Computed values

Calculations on CrIrMn2 (space group P4/mmm) with r²SCAN + spin-orbit coupling yield an orbital moment per Mn atom (M ∥ c) of 0.031 μB, an orbital moment per Ir atom (M ∥ c) of 0.046 μB, a Mn orbital magnetic moment (spin quantization axis along [110]) of 0.033 μB and an Ir orbital magnetic moment (spin quantization axis along [110]) of 0.043 μB.